Calculated properties

Compound & System & Method & Remark & Isotropic hyperfine parameter a(⁶⁹Ga) [MHz] & Dipolar hyperfine coupling T(⁶⁹Ga) (A∥ = A$_{iso}$ + 2T) [MHz] \\
\hline
GaN (gallium nitride) & Cu atom occupying a Ga lattice site ($\mathrm{Cu_{Ga}}$), charge 0, spin 1, about Cs symmetry, nucleus: Ga with 4 N at 1.91 to 1.95 Å, 3.22 Å from the atom with the most spin, mean of 2 alike & DD-PBE0 on HSE06 geometries & the isotropic part lacks core polarization & -9.41 & 0.67 \\